Computed values

Q: What does transition-state theory on r²SCAN+rVV10 give for the reaction O-H* + SiMe(NMe2)3 → O-SiMe(NMe2)2* + HNMe2 (first ligand exchange) on amorphous SiO2 with a surface OH density of 4.1 nm⁻² (periodic cell with a 1.45 nm² cross section) (remark: this method missed its lab check on barriers; one patch of a glass that a learned potential made)?
A: The log10 of the rate constant (s⁻¹) for reaction from the adsorbed state at 100 °C is 0.3, the log10 of the rate constant (s⁻¹) for reaction from the adsorbed state at 200 °C is 3.0, the log10 of the rate constant (s⁻¹) for reaction from the adsorbed state at 300 °C is 4.7 and the log10 of the rate constant (s⁻¹) for reaction from the adsorbed state at 400 °C is 5.9.

Q: What does transition-state theory on RPBE//r²SCAN+rVV10 give for the reaction SiHCl2* → SiCl2* + H* (decomposition of an adsorbed fragment; the group's H moves to a surface Ge atom that is two bonds from its site) at the two atoms of one dimer (Ge-SiHCl2 and Ge-H) on otherwise clean Si(001)-2×1, with its top layer of Ge (2.36 nm² cell) (remark: r2SCAN+rVV10 missed its lab check on barriers; a bare dimer is flat rather than buckled in some state; a lower path may exist; a spin crossing wasn't calculated; its electronic state is in doubt; the reference surface relaxed to a lower form)?
A: The base-10 logarithm of the barrier-crossing rate constant in s⁻¹ at 400 °C is 3.8, the base-10 logarithm of the barrier-crossing rate constant in s⁻¹ at 600 °C is 6.0, the base-10 logarithm of the barrier-crossing rate constant in s⁻¹ at 800 °C is 7.4 and the base-10 logarithm of the barrier-crossing rate constant in s⁻¹ at 1000 °C is 8.3.